[r2SCAN+rVV10] polar orthorhombic (Pca21) ZrO2 with Sr on 3.12% of the cation sites and Nb on 6.25% of the cation sites, stress-free, one quasi-random Zr29Nb2SrO64 cell: Born effective charge Z* of Nb (average) = 6.27 e, Born effective charge Z* of Zr (average) = 5.39 e, Born effective charge Z* of Sr (average) = 2.65 e, Born effective charge Z* of O (average) = -2.68 e